Calculated properties

Calculations on the bcc W(110)/CsCl-type RuSi(110) interface (stack order bottom → top, 11:6 coincidence-lattice match, strained by at most 2.1%, twist angle 9° between consecutive crystals' close-packed rows) with PBEsol + Landauer transport (remark: the same calculation in r2SCAN missed its lab check on sharp joins of pure metals; an idealized interface) yield a specific resistance of 4.01 fΩ m², a mean electron reflection probability (incident from the lower W) of 81.6 %, a mean electron reflection probability (incident from the upper RuSi) of 55.7 % and a Landauer conductance per area of 0.1711 ×10¹⁵ S/m².
Calculations on an O atom (neighbours Ga at 1.83 Å (which has 4 O), Zn at 1.90 Å (3 O), In at 2.10 Å (5 O); 2.88 Å from the defect) at an O vacancy (charge +2; the missing O was bonded to 2 Ga and 1 Zn; nearest metals Ga at 2.5 Å, Ga at 2.9 Å, Zn at 3.0 Å, Ga at 3.6 Å and In at 3.8 Å) in amorphous InGaZnO4 of low density (4.75 g/cm³) with HSE06 ΔSCF on r2SCAN geometries (remark: not checked against measurements; a learned potential made the glass; without the cell's charged background, about 0.2 eV higher per unit of positive charge) yield a core-level O 1s binding-energy shift (relative to its element's mean in the defect-free film) of 0.74 eV.